Calculations on ZnBiSbO (space group No. 129) (at the lattice parameters of YZnSbO) with WC yield a calculated energy band gap of 0.0 eV.
Calculations on NiMn₄Ta₅ (space group No. 123) (under an applied pressure of 8 GPa) with PBEsol yield a mean atomic volume of 13 Å3/atom.
With SCAN+rVV10, we obtain for PtSn₂HfS₈ (space group No. 10) a calculated lowest direct band-gap energy E_dir of 1.303 eV.
Calculations on Co₂Fe₃Mn₂ (space group No. 8) (+3.6% [010]/[001] shear strain) with r²SCAN yield a magnetization M of 2.7 Bohr magnetons per atom.